Q: What does optB88-vdW//rev-vdW-DF2 give for the reaction B2* → 2 B* on Al/Ir-terminated IrAl(110) (remark: the same calculation in rev-vdW-DF2 missed its lab check)?
A: The activation energy from the adsorbed reactant is 1.15 eV.

Task: estimate the RPBE//rev-vdW-DF2 result for the elementary step *Al(acac) → *Al + *acac over Rh(111) (acac: acetylacetonate).
Answer: activation energy from the adsorbed reactant 2.72 eV

Task: estimate the rev-vdW-DF2 result for Al(CH₃)F* dissociation to AlF* + CH₃* on Al₃Ti(110)-Al (remark: this method missed its lab check; the top lies below the separated reactants or products).
Answer: activation energy from the adsorbed reactant 0.53 eV

Task: estimate the r²SCAN+rVV10//rev-vdW-DF2 result for the reaction CCHCHCHC* → CHCHCHC* + C* on Si-terminated C49-TiSi2(021) (axes a < c < b) (remark: the same calculation in rev-vdW-DF2 missed its lab check).
Answer: activation energy from the adsorbed reactant 1.11 eV

Q: What does r²SCAN+rVV10//rev-vdW-DF2 give for decomposition of surface-bound CH₃NH to CH₃N* and H* on Ru/Si-terminated CsCl-type RuSi (110) (remark: the same calculation in rev-vdW-DF2 missed its lab check)?
A: The activation energy from the adsorbed reactant is 0.90 eV.

Task: estimate the RPBE//rev-vdW-DF2 result for the reaction SiH3OCH(CH2N(CH3)2)(CH3)* → SiH2OCH(CH2N(CH3)2)(CH3)* + H* on Ni/Si-terminated NiSi(010) (axes b < a < c) (remark: it probably has a faster way to split; the reactant is unbound in this method, so this means little).
Answer: activation energy from the adsorbed reactant 0.06 eV

Task: estimate the rev-vdW-DF2 result for MoO₂Br(a) → MoOBr(a) + O(a) on the Mo(111) facet (remark: this method missed its lab check).
Answer: activation energy from the adsorbed reactant 0.85 eV

Task: estimate the rev-vdW-DF2 result for the reaction C2H6* → 2 CH3* on N-terminated ε-TaN(10-11) (remark: this method missed its lab check).
Answer: activation energy from the adsorbed reactant 1.77 eV and apparent activation energy relative to the gas-phase reactant 1.20 eV

Task: estimate the optB88-vdW//rev-vdW-DF2 result for the reaction COOH* → CO2* + H* on Si-terminated PtSi(011) (axes b < a < c) (remark: the same calculation in rev-vdW-DF2 missed its lab check).
Answer: activation energy from the adsorbed reactant 0.75 eV

Q: What does rev-vdW-DF2 give for the reaction SiI3CH3* → SiI2CH3* + I* on Si-terminated tetragonal WSi2(112) (remark: this method missed its lab check)?
A: The activation energy from the adsorbed reactant is 0.28 eV and the apparent activation energy relative to the gas-phase reactant is -0.50 eV.

Task: estimate the RPBE//rev-vdW-DF2 result for the reaction HMe-amd* → Me-amd* + H* on Si-terminated NiSi2(111) (HMe-amd: N,N'-dimethylacetamidine, Me-amd: N,N'-dimethylacetamidinate).
Answer: activation energy from the adsorbed reactant 0.85 eV and apparent activation energy relative to the gas-phase reactant 0.42 eV

Task: estimate the r²SCAN+rVV10//rev-vdW-DF2 result for NH₃(a) → NH₂(a) + H(a) on the Ru(0001) facet (remark: the same calculation in rev-vdW-DF2 missed its lab check).
Answer: activation energy from the adsorbed reactant 1.24 eV and apparent activation energy relative to the gas-phase reactant -0.06 eV